DFT results

We ran RPBE on substitutional Mn on Ni sites at the (101) twin boundary of MnP-type NiSi (one solute atom per 1.01 nm²) (remark: not checked against measurements) and found that its E$_{seg}$,min (from a substitutional site in bulk NiSi, negative if bound) is 0.42 eV.